a study of an altermagnet's splitting in HSE06 (with r²SCAN+U's k-mesh correction) run on CrOsO₄ [#30] finished: average altermagnetic splitting ⟨ΔE⟩ from HSE06 = 0.038 eV